Q: What does r2SCAN-L give for Ag (remark: doubtful)?
A: The DOS within ~0.4 eV of E_F is 0.294 states/eV per atom.

Q: What does HSE12 give for the (110) facet of Nb-Ir-Zn compound Nb3Ir4Zn (P4/mmm, tetragonal) (6.1 Å film)?
A: The calculated band gap is 0.00 eV.

Task: estimate the HSE result for the (001) facet of Co-Pd compound CoPd2 (C2/m, monoclinic) (11.9 Å film) (remark: doubtful: it includes the strain energy of another functional's geometry).
Answer: surface energy per unit area 1.03 J m-2

Q: What does PET-MAD-S 1.6 (machine-learned potential) give for the (100) facet of V-Ir compound V5Ir (Cmmm, orthorhombic) (6.4 Å film)?
A: The surface energy per unit area is 2.84 J m-2.

Task: estimate the r²SCAN result for the (010) facet of yttrium oxide YO2 (C2/m, monoclinic) (9.3 Å film).
Answer: surface energy per unit area 1.49 J m-2

Task: estimate the r2SCANh result for substitutional tellurium on the chlorine site (site 2 of 3) in Cl9Cs5Nb2S4 (Immm, orthorhombic) (1 in 18) (remark: doubtful).
Answer: calculated largest spacing between adjacent energy levels near the Fermi level 1.210 eV

Q: What does TM give for substitutional sulfur on the oxygen site (site 2 of 5) in Cr2H4K2MgO10 (P-1, triclinic) (1 in 20)?
A: The calculated largest spacing between adjacent energy levels near the Fermi level is 2.196 eV and the calculated E_gap (HOMO-LUMO) is 2.196 eV.

Task: estimate the r²SCAN result for substitutional indium on the thallium site (site 1 of 2) in francium thallium iodide FrTl3I4 (Cmmm, orthorhombic) (1 in 12).
Answer: lattice parameter along the a axis 10.35 Å, b-axis length 14.55 Å, length of lattice vector c 5.122 Å, average distance from the dopant site to its 6 nearest neighbors 3.472 Å and ΔV_atom/V_atom -0.166 %

Q: What does r²SCAN give for substitutional iridium on the niobium site in double perovskite AlNbO6Sr2 (1 in 4)?
A: The substitutional energy is 8.75 eV.

Task: estimate the SevenNet-l3i5 (machine-learned potential) result for N substituting for S in LiLuS2 (R-3m) (1 in 14).
Answer: substitutional energy 2.34 eV

Q: What does PET-OMat-S (machine-learned potential) give for the cadmium mercury zinc selenide CdHgZnSe3 (Cm, monoclinic)?
A: The average volume per atom is 27.9 Å³ per atom.

Task: estimate the r²SCAN result for a neutral missing rhodium atom in calcium manganese rhodium phosphide CaMnRhP2 (I-4m2, tetragonal) (25-atom cell, from the pure elements).
Answer: formation enthalpy 1.94 eV

Q: What does rVV10 give for BiSiTe3 (R-3, rhombohedral)?
A: The hole eff. mass (directional harmonic avg.) is 0.254 m_0, the VRH shear modulus G is 13.57 GPa, the Young's modulus (Voigt–Reuss–Hill average) is 34.72 GPa, the elastic tensor component C11 is 59.24 GPa and the elastic tensor component C12 is 19.72 GPa.

Task: estimate the r²SCAN result for CGe2Si5Sn2 (Cm, monoclinic).
Answer: formation enthalpy 0.18 eV atom⁻¹

Q: What does r²SCAN give for the scandium indium gallium nitride Sc2InGa2N5 (C2/m, monoclinic) (remark: doubtful)?
A: The hole eff. mass (directional harmonic avg.) is 0.675 m_0.

Q: What does PET-OMAD-S (machine-learned potential) give for the (110) surface of Ga7Al3 (C2/m) (7.7 Å film)?
A: The surface energy per unit area is 0.60 J m-2.

Q: What does SG4 give for the (101) facet of Y-Cu-Al compound Y5Cu4Al (P4/mmm, tetragonal) (10.1 Å film) (remark: doubtful)?
A: The DOS within ~0.2 eV of E_F is 0.935 states/eV per atom.

Task: estimate the mBEEF result for the barium lead niobium oxide Ba3Pb2Nb4O15 (P3m1, trigonal) (remark: doubtful: it includes the strain energy of another functional's geometry).
Answer: formation enthalpy -2.82 eV atom⁻¹

Q: What does r²SCAN give for the cesium gallium selenide CsGaSe2 (C2, monoclinic)?
A: The calculated largest spacing between adjacent energy levels near the Fermi level is 2.967 eV and the calculated E_gap (HOMO-LUMO) is 2.967 eV.

Task: estimate the PET-OMat-S (machine-learned potential) result for neutral antisite selenium on the tellurium sublattice (site 2 of 3) in ordered Ga2Se1.5Te1.5 (Cm, monoclinic) (30-atom cell, from the pure elements).
Answer: formation enthalpy -0.39 eV

Task: estimate the GGA-PBEsol result for the (10-10) facet of Sc-Pt-Al compound ScPt3Al2 (P6_3/mmc, hexagonal) (11.1 Å film).
Answer: surface energy per unit area 2.11 J m-2

Task: estimate the HSE result for the (001) surface of Mg8PdAu2 (Immm) (12.5 Å film).
Answer: DOS within ~0.2 eV of E_F 0.327 states/eV per atom

Q: What does HSE12 give for a sheet of PtSSe (C2/m, monoclinic) (2 layers)?
A: The calculated band gap is 1.65 eV.

Q: What does HISS give for the barium scandium oxide Ba2Sc2O5 (Cm, monoclinic)?
A: The calculated largest spacing between adjacent energy levels near the Fermi level is 4.931 eV and the calculated E_gap (HOMO-LUMO) is 4.931 eV.

Task: estimate the r²SCAN result for Ni9Hf4Ti5 (P31m).
Answer: mass per unit volume 9.457 g/cm³, mean NN distance 2.499 Å, lattice parameter along the a axis 7.307 Å, length of lattice vector c 5.627 Å, mean interatomic distance between titanium and its 7 nearest neighbouring atoms 2.580 Å and mean interatomic distance between hafnium and its 7 nearest neighbouring atoms 2.699 Å

Task: estimate the GGA-PBEsol result for substitutional iron on the gallium site in As3Ga2In3Sb2 (F222, orthorhombic) (1 in 6) (remark: doubtful).
Answer: substitutional energy 1.78 eV

Task: estimate the GGA-PBEsol result for SSe4TeZn6 (C222, orthorhombic) (remark: doubtful).
Answer: average electronic part of the relative permittivity 7.544 and isotropically averaged refractive index n(λ → ∞) 2.747

Q: What does r²SCAN give for substitutional cadmium on the indium site in Ba-Mg-Pt-In compound BaMgPt2In (I-4m2, tetragonal) (1 in 5)?
A: The lattice parameter along the a axis is 4.420 Å, the length of lattice vector c is 11.98 Å, the average distance from the dopant site to its 4 nearest neighbors is 2.802 Å and the ΔV_atom/V_atom is -0.128 %.

Q: What does HSE give for the (110) facet of Ta-Mo-Pt compound Ta5Mo4Pt (P4/mmm, tetragonal) (9.1 Å film) (remark: doubtful)?
A: The DOS within ~0.2 eV of E_F is 0.499 states/eV per atom.

Task: estimate the WC result for the neutral tellurium self-interstitial in silver aluminum telluride AgAl2Te4 (P-42m, tetragonal) (28-atom cell, from the pure elements) (remark: doubtful: it includes the strain energy of another functional's geometry).
Answer: formation enthalpy 0.61 eV

Q: What does r²SCAN give for the (110) surface of FrCuAs (C2/m) (11.9 Å film) (remark: doubtful: the gap is so narrow that the bands may be crossed or inverted)?
A: The calculated band gap is 0.09 eV.

Q: What does r²SCAN give for substitutional carbon on the nitrogen site (next to 1 B) in B2La2N3Ni2Y (I4/mmm, tetragonal) (1 in 15)?
A: The DOS within ~0.4 eV of E_F is 0.368 states/eV per atom.